First-principles data

Task: estimate the optB88-vdW//rev-vdW-DF2 result for the elementary step Ir(cod)(ads) → Ir(cyclo[CH2CH2CHCHCH2CHCHCH])(ads) + H(ads) on Ir(100) (cod: 1,5-cyclooctadiene) (remark: the same calculation in rev-vdW-DF2 missed its lab check).
Answer: intrinsic activation energy of the surface step, from the adsorbed reactant 1.04 eV

Task: estimate the RPBE//rev-vdW-DF2 result for the reaction MoHCp(CO)3* → MoCp(CO)3* + H* on Mo(110) precovered with 9.1 CO per nm² (1.75 nm² cell).
Answer: intrinsic activation energy of the surface step, from the adsorbed reactant 0.06 eV and TS energy shift, covered minus clean surface, gas-referenced 2.35 eV

Task: estimate the optB88-vdW//rev-vdW-DF2 result for the reaction HCOOH* → CHOH* + O* on Rh(111) precovered with 2.5 Me-amd per nm² (1.57 nm² cell, Me-amd: N,N'-dimethylacetamidinate) (remark: the same calculation in rev-vdW-DF2 missed its lab check on clean surfaces' barriers; the barrier may be too high, as the path starts above the reactants' lowest state).
Answer: intrinsic activation energy of the surface step, from the adsorbed reactant 1.10 eV and reverse E_a relative to isolated adsorbed products 0.84 eV

Q: What does RPBE//rev-vdW-DF2 give for Ru(CO)4* dissociation to Ru(CO)3* + CO* on CO-precovered Ru(0001) (7.9 CO nm⁻²) (1.02 nm² cell) (remark: a ligand is bound by another atom than usual; only an estimate, as no saddle converged)?
A: The intrinsic activation energy of the surface step, from the adsorbed reactant is 0.28 eV.